{"formula": "HgZn3Se2Te2", "sg": "P3m1", "xc": "DFT-PBEsol", "elastic constant C44 [GPa]": 17.15, "Poisson's ratio (Hill average)": 0.328, "longitudinal speed of sound in a polycrystal [km/s]": 3.526, "transverse speed of sound in a polycrystal [km/s]": 1.784, "elastic Debye temperature [K]": 199.3}